Calculated properties

[PBEsol] IrNiRhTa in Pmmm: volume = 13.7 Å^3/atom
[HSEsol+SOC] TaV2 in Cmcm: density of states N(E) averaged over approximately E_F ± 0.2 eV = 0.925 states/eV per atom
[r²SCAN] AcLuNa2Se4 in P2/m: lowest optical phonon frequency at Γ (imaginary shown as negative) = 49.33 cm-1
[HSE06] Al3In2P5 in I-4m2, at 3 GPa (remark: without LO-TO splitting): highest Γ-point phonon frequency = 471 cm-1
[PBEsol] Be2S3TeZn2 in Pm: ΔH_f = -0.76 eV/atom
[r²SCAN] Co2GaGe in Fm-3m (remark: without LO-TO splitting): highest Γ-point phonon frequency = 219 cm-1
[PBEsol] rutile germanium(IV) oxide, under +4.5% shear between [001] and [110] (remark: without LO-TO splitting): highest Γ-point phonon frequency = 819 cm-1 [experiment: unstrained GeO2 (rutile, P42/mnm): highest zone-centre phonon 870 cm⁻¹ (single crystal, B2g, Raman)]
[PBEsol] As3Au4PSr4 in Imm2: ΔH_f = -0.80 eV/atom
[HSE06] CdSeTe4Zn4 in R3m, (10-10) biaxial strain, ε = +2.4%: strain perpendicular to the (10-10) plane = -1.832 %
[PBEsol] SiGe in P3m1, at 6 GPa: lowest optical phonon frequency at Γ (imaginary shown as negative) = 54.48 cm-1
[PBEsol] PbCdTe2 in Pmc21: volume = 38.3 Å^3/atom
[optB88-vdW] PbS4Si in I-4 (remark: doubtful: it relaxed to a cell whose proportions differ from the given one's by over 8%): volume = 25.8 Å^3/atom
[PBEsol] Bi2K2PbSn in P3m1 (remark: without LO-TO splitting): highest Γ-point phonon frequency = 145 cm-1
[r²SCAN] Ge2HfSi2W in P4mm, at the lattice parameters of NbWGe2Si2: bulk resistivity at room temperature = 19.2 uOhm cm
[r²SCAN] AuMg2NbPd2 in I4/mmm: density of states N(E) averaged over approximately E_F ± 0.4 eV = 0.461 states/eV per atom, maximum zone-centre phonon frequency ω_max of the modelled cell = 334.9 cm-1, formation energy referenced to the P4/mmm phases of Mg2NbPd3 and Mg2NbAu3 = 2.400 meV per atom
[r²SCAN] AgGa2Pt2 in P-3m1: ρ_calc = 12.34 g/cm³, average nearest-neighbor distance = 2.528 Å, a-axis lattice constant = 4.361 Å, c = 5.208 Å, mean Ag-site bond distance (CN = 6) = 2.730 Å